polar orthorhombic (Pca21) ZrO2 with Be on 3.12% of the cation sites and compensating vacancies on 1.56% of the O sites, (111) film at 0% biaxial strain, one quasi-random Zr31BeO63 cell by r2SCAN+rVV10 → effective coordination number of beryllium 3.0, mean bond distance of Be to its bonded neighbours 1.564 Å, effective coordination number of zirconium 6.6, mean bond distance of Zr to its bonded neighbours 2.140 Å, effective coordination number of oxygen 3.3, mean bond distance of O to its bonded neighbours 2.114 Å
TiO2 (anatase) with mixed substitutional and interstitial Be doping (1 in place of Ti and 1 interstitial per 16 f.u.), energetically preferred among sampled configurations, mechanically free, P1 structure by r2SCAN+rVV10 (remark: not checked against measurements) → Be effective coordination number 3.9, maximum O displacement from the ideal position 0.81 Å
tetragonal (P42/nmc) Hf0.5Zr0.5O2 with Be on 3.12% of the cation sites and compensating vacancies on 1.56% of the O sites, clamped to the polar phase's (111) plane at +2% biaxial strain, in its own lowest orientation, one quasi-random Zr16Hf15BeO63 cell by r2SCAN+rVV10 (remark: the tetragonal cell is distorted, and is tetragonal only on average) → effective coordination number of beryllium 3.9, mean bond distance of Be to its bonded neighbours 1.656 Å, effective coordination number of hafnium 6.5, mean bond distance of Hf to its bonded neighbours 2.128 Å, effective coordination number of zirconium 6.6, mean bond distance of Zr to its bonded neighbours 2.152 Å
Be-doped rock-salt MgO (6 Be replacing Mg in 16 formula units), one SQS supercell relaxed to zero stress, P1 symmetry by r2SCAN+rVV10 (remark: not checked against measurements; the rock-salt cell is probably only metastable; the rock-salt cell is far from its ideal form) → Be effective coordination number 3.3, maximum Be displacement from the ideal position 1.16 Å, maximum O displacement from the ideal position 0.59 Å
Be-doped, O-deficient tetragonal HfO2 (P42/nmc) with Be on 3.12% of cation sites and compensating vacancies on 1.56% of O sites, zero external stress, random alloy modelled by one Hf31BeO63 SQS by r2SCAN+rVV10 (remark: the tetragonal cell is distorted, and is tetragonal only on average) → effective coordination number of beryllium 3.8, mean bond distance of Be to its bonded neighbours 1.661 Å, effective coordination number of hafnium 6.5, mean bond distance of Hf to its bonded neighbours 2.127 Å, effective coordination number of oxygen 3.2, mean bond distance of O to its bonded neighbours 2.103 Å